Simulation summary

r²SCAN+rVV10 with HSE06 band edges gives hexagonal BN(0001) grown on ScAlO3(110) a valence band lineup (film measured from the substrate) of 0.277 eV and a conduction band lineup (film measured from the substrate) of -0.742 eV.